Hf3TiS4 (space group Fmm2); RPA@r2SCAN; mixing energy relative to TiS and HfS in the P-6m2 structure: 7.121 meV per atom